compound  case  method  remark  result
cubic SrTiO3 (Pm-3m) with Y on 12.5% of the Sr sites (2.1×10²¹ cm⁻³)  periodic array of neutral dopants, at the undoped r2SCAN lattice, no spin-orbit coupling  LAK on r²SCAN geometries  not checked against measurements; forms that distort the whole host were lower  EF − EC (undoped host with the same number of electrons in jellium) 0.221 eV
InN (P63mc) with Sn on 6.25% of the In sites (2.0×10²¹ cm⁻³)  periodic array of neutral dopants, at the undoped r2SCAN lattice, no spin-orbit coupling  TASK on r²SCAN geometries  not checked against measurements  Fermi energy measured from the bottom of the conduction band 2.078 eV